First-principles data

Within r2SCAN+rVV10, an O atom (in C3H9O4Si; bonded to H and O; donating an H bond to O) of the adsorbed product of the step O-SiHMe(OEt)* + O3 → O-SiMe(OEt)(OOOH)* (earlier: SiHMe(OEt)2 binds at O-H and loses OEt as EtOH) on α-cristobalite SiO$_2$(101) with 4.9 Q³ silanols/nm² (coverage 0.61 × 10¹⁴ cm⁻²) (remark: the product may have lower forms) is found to have a bond length O-H of 0.99 Å, a bond length O-O of 1.40 Å, a hydrogen-bond length from H to its acceptor (donated to O) of 1.80 Å and a height above the adsorbate-free surface's top heavy atom of 1.1 Å.